DFT results

According to PBEsol on HSE06 geometries, interstitial Fe in zinc-blende GaAs (space group F-43m) (charge +2, spin 2, about C3v symmetry, nucleus: As with 4 Ga at 2.51 to 2.52 Å and 1 Fe at 2.61 Å, 2.61 Å from the atom with the most spin) (remark: the isotropic part lacks core polarization; in a test radical the isotropic part was over 25% off the all-electron value) has a Fermi contact hyperfine constant of ⁷⁵As of 7.48 MHz and a ⁷⁵As anisotropic HFCC (A∥ − A_iso)/2 of -4.47 MHz.